Simulation summary

compound  symmetry  method  result
C4H6N4O3S2  P-1, No. 2  r²SCAN+D3(BJ)  average electron effective mass 2.93 mₑ
Sr2PdAg  P2_1/m, No. 11  MACE-MPA-0 (machine-learned potential)  cell volume per atom 30.1 Å³ per atom